DFT results

Task: estimate the PBEsol result for monoclinic Au3Cu7 (C2/m, no. 12) (ε_[100] = +1.2%, uniaxial).
Answer: DOS near EF (about ±0.2 eV) 0.287 states/eV per atom, strain energy per atom 0.807 meV/atom and tension-positive uniaxial stress 1.503 GPa

Task: estimate the WC result for trigonal Cd2Mg2SSe3 (P3m1, no. 156).
Answer: ΔEf -0.92 eV/atom